DFT results

tetragonal BaSrSn2N4 (space group No. 82) by AM05 → energy of formation -0.32 eV per atom
hexagonal Sc3Pt2Sn3 (space group No. 189), (10-10)-oriented surface, 19.3 Å thick film by PBEsol → density of states within about 0.2 eV of the Fermi level 0.496 states/eV per atom
rhombohedral SnSb3 (space group No. 166), (0001)-oriented surface, 11.0 Å thick film by r2SCAN (remark: doubtful) → density of states within about 0.2 eV of the Fermi level 0.337 states/eV per atom
tetragonal K2Ca2PAs (space group No. 99), Ge_As center, 1-in-4 replacement by r2SCAN+rVV10 → substitution energy 2.66 eV
tetragonal Th2NBiO (space group No. 119) by mBEEF (remark: doubtful: it includes the strain energy of another functional's geometry) → energy of formation -2.25 eV per atom
monoclinic Pt7Cu5 (space group No. 12), (010)-oriented surface, 4.0 Å thick film by r2SCAN → surface energy 2.13 J/m²
rhombohedral Sc2BiSe (space group No. 160), (11-20)-oriented surface, 7.8 Å thick film by r2SCAN → ionization potential 3.88 eV
hexagonal Y3Au5 (space group No. 189), (10-10)-oriented surface, 18.9 Å thick film by PBEsol → density of states within about 0.2 eV of the Fermi level 0.713 states/eV per atom
TiMo3S7Se (space group Pm) by GFN1-xTB (tight binding) → density of states within about 0.4 eV of the Fermi level 0.457 states/eV per atom
triclinic Ag4Al5 (space group No. 2), (100)-oriented surface, 8.1 Å thick film by r2SCAN → mean distance to the nearest neighbour 2.690 Å, distance between the film's outermost nuclei 7.115 Å, shortest distance between two atoms 2.666 Å
orthorhombic La2Pt4PdGa3 (space group No. 21), Pb_Ga center (8-fold site), 1-in-9 replacement by r2SCAN → density of states within about 0.4 eV of the Fermi level 0.451 states/eV per atom
tetragonal Ti5Se4 (space group No. 87), W_Ti center (7-fold site), 1-in-15 replacement by PBEsol+DMFT → largest lasting moment of a d shell in the paramagnet 0.216 μB, largest instantaneous moment of a d shell 1.650 μB